- HfWSi, (100) film, about 10 Å thick, with Ta for the outermost Hf: LDA D(E) averaged from about 0.2 eV below to about 0.2 eV above EF 0.670 states/eV per atom
- Al4VO7 (space group Cmcm, #63), point defect Va_V^0, 48-atom supercell, elemental reference states: PBEsol formation energy E_f 0.93 eV
- Ga3In4P6As (space group Cm, #8), point defect v_In^0 (site 2 of 4), 42-site supercell: PBEsol (remark: doubtful) total spin magnetic moment of the cell 0.944 μ_B
- In2AgBa2 (space group C2/m, #12): PBEsol separation of the closest pair of atoms 2.841 Å
- PdCo2Fe3 (space group P4/mmm, #123): PBEsol lowest Γ-point phonon frequency excluding acoustic modes (imaginary reported as negative) 99.33 cm-1
- alpha-cristobalite SiO2 (space group P41212), (001) surface, 8.8 Å film: r2SCAN+rVV10 electron affinity 4.15 eV [expt.: SiO2 (phase not stated): electron affinity = 0.9 eV]
- Mg2Eu, (10-10) film, about 11 Å thick: BEEF-vdW D(E) averaged from about 0.2 eV below to about 0.2 eV above EF 0.950 states/eV per atom, spin polarization around the Fermi energy 20.86 %, maximum atom-resolved spin moment 6.762 μ_B
- GaAl3Lu4C4 (space group Cm, #8): r2SCAN average volume per atom 15.2 Å³/atom
- cubic pyrochlore Nb2Ca2O7, point defect Sb_Nb, 1-in-8 replacement: r2SCAN a-axis lattice constant 10.43 Å, ⟨d⟩ from the doped site to its 6 NNs 1.971 Å, relative change in volume per atom -0.242 %
- Sn3PO4F3 (space group P1), N substituting for O (1-fold site), 1 in 12: LDA (remark: doubtful: it includes the strain energy of another functional's geometry) substitutional energy 3.99 eV
- SnHfMg2O6 (space group R3, #146), point defect Hf_Sn^0, 40-site supercell: HSE06 average outward relaxation of the first-neighbor shell around the defect 0.014 Å, displacement d_max of the most displaced host atom 0.020 Å
- TaNaN2 (space group I-42d, #122), point defect v_N^0, 32-atom supercell, elemental reference states: HSE06 (remark: doubtful: it includes the strain energy of another functional's geometry) formation energy E_f 3.89 eV
- SrIrO4 (space group C2/c), (001) surface, 7.6 Å film: PBEsol D(E) averaged from about 0.2 eV below to about 0.2 eV above EF 0.695 states/eV per atom
- Ga3Al2P5 (space group Imm2, #44): MACE-MPA-0+D3(BJ) (machine-learned potential) average volume per atom 20.2 Å³/atom
- C15 V2Ta (space group Fd-3m, #227), point defect Zr_V, 1-in-16 replacement: r2SCAN a-axis lattice constant 7.159 Å, ⟨d⟩ from the doped site to its 6 NNs 2.633 Å, relative change in volume per atom 2.177 %
- Ca5SrTe6 (space group C2/m, #12), point defect I_Te (site 1 of 2), 1-in-18 replacement: SevenNet-l3i5+D3(BJ) (machine-learned potential) substitutional energy -0.56 eV
- Cs2ThH2S4 (space group P-1), (110) surface, 6.5 Å film: r2SCAN+SOC calculated E_gap 2.95 eV
- Hf2Se3Te (space group C2/m): r2SCAN+D3(BJ) a-axis lattice constant 26.56 Å, unit-cell parameter b 3.797 Å, cell length c 6.585 Å
- Mg2Al2Se3Te2 (space group P-3m1), sheet, 2 layers: PBEsol+D3(BJ) electron affinity 3.34 eV
- CsO (space group Cmce, #64): HSE06 a-axis lattice constant 7.553 Å, unit-cell parameter b 7.765 Å, cell length c 7.233 Å
- YMoAs3 (space group P21/m): r2SCAN enthalpy of formation -0.36 eV/atom
- Ga2Pt9Nb (space group P4/mmm, #123), point defect Cd_Ga, 1-in-4 replacement: r2SCAN substitutional energy 0.67 eV
- SnAu4Mg2 (space group C2/m, #12), point defect v_Au^0 (next to 8 Au and 6 Mg), 42-atom supercell, elemental reference states: r2SCAN (remark: doubtful) formation energy E_f 0.44 eV
- (111) SnRa2 surface (space group Fm-3m, #225), 14.7 Å thin film: r2SCAN E_vac − E_VBM 2.07 eV
- Fe3Ti2Sb2 (space group R3m, #160): PBEsol+DMFT largest lasting magnetic moment of any d shell in the paramagnetic regime 0.115 μ_B, max. instantaneous d moment 1.619 μ_B
- 2H-TaS2 (space group P63/mmc, #194): optB88-vdW D(E) averaged from about 0.4 eV below to about 0.4 eV above EF 0.644 states/eV per atom
- RuY3I3 (space group P21/m, #11): r2SCAN calculated ε(lowest unoccupied) − ε(highest occupied) 0.000 eV
- Sn4S5 (space group I4/m, #87): WC D(E) averaged from about 0.4 eV below to about 0.4 eV above EF 0.409 states/eV per atom
- CdMg3S2Se2 (space group Cmm2, #35): mBEEF calculated widest band gap in the vicinity of the Fermi level 3.053 eV, calculated ε(lowest unoccupied) − ε(highest occupied) 3.053 eV
- Ni14CrNb (space group P4/mmm, #123), point defect Ag_Ni (site 1 of 5), 1-in-28 replacement: PBEsol D(E) averaged from about 0.4 eV below to about 0.4 eV above EF 1.394 states/eV per atom, spin polarization around the Fermi energy -13.20 %, total spin magnetic moment of the cell 6.421 μ_B, maximum atom-resolved spin moment 0.796 μ_B
- (100) BiCuS2 surface (space group Fdd2, #43), 7.6 Å thin film: LDA electron affinity 3.64 eV
- Ni2Ta3 (space group I4/mmm, #139): MS1 D(E) averaged from about 0.4 eV below to about 0.4 eV above EF 0.774 states/eV per atom